baddeleyite-type HfO2, complex formed by a La substitutional on Hf and an Y substitutional on Hf, charge -1, spin 1/2, about C1 symmetry
functional: DD-PBE0 on HSE06 geometries
remark: this charge is never the stable one
total net spin on hafnium atoms: -0.01 electrons
total net spin on lanthanum atoms: 0.03 electrons
total net spin on oxygen atoms: 0.99 electrons
total net spin on yttrium atoms: -0.01 electrons